First-principles data

tetragonal AgAu4Ni(101) surface (P4/mmm, No. 123), 11.1 Å film by r2SCAN+rVV10 -> electron work function 5.0 eV